Compound; Symmetry; Theory; E_f [eV atom⁻¹]
SrPbAlTaO6; #216; SevenNet-l3i5 (machine-learned potential); -2.64